According to HSE06, the Nb 3d5/2 core level of Nb5Si3 (I4/mcm) has a binding energy from the Fermi level of 202.12 eV.
According to r2SCAN, the As 3d core level of lautite (CuAsS) (reference: arsenic, in space group 166) has a binding energy from the Fermi level of 42.08 eV, a binding energy shift of 0.38 eV, an initial state part of the shift of 0.48 eV and a screening part of the shift of -0.10 eV.